First-principles data

1. SnSSe-on-SnS2 bilayer, with the SnSSe layer ordered S-Sn-Se upward, going from AbC AbC to AbC BcA stacking by sliding, stacking listed bottom to top, anions in uppercase, layers strained to a common in-plane lattice constant: DFT-LDA (remark: not checked against measurements) ideal interlayer shear strength for sliding from AbC AbC stacking 638 MPa
2. bilayer of GaSe-type GaInS2 (S-Ga-In-S from the bottom) on SnSe2 sliding from AbC AccA to AbC BaaB stacking, stacking listed bottom to top, anions in uppercase, layers strained to a common in-plane lattice constant: DFT-LDA (remark: not checked against measurements) peak shear stress between the layers when sliding away from AbC AccA stacking 288 MPa
3. bilayer of GaSe-type Ga2SSe (Se-Ga-Ga-S from the bottom) on SnS2 sliding from AbC AbbA to AbC BccB stacking, stacking listed bottom to top, anions in uppercase, layers strained to a common in-plane lattice constant: r²SCAN+rVV10 (remark: not checked against measurements; the shear stress is rough) peak interlayer shear stress (out of AbC BccB stacking) 291 MPa
4. bilayer of GaSe-type Ga2SeTe (Se-Ga-Ga-Te from the bottom) sliding from AbbA BaaB to AbbA CbbC stacking, stacking written from the bottom layer up, anion sites capitalized: r²SCAN+rVV10 (remark: not checked against measurements; the shear stress is rough) peak interlayer shear stress (out of AbbA BaaB stacking) 243 MPa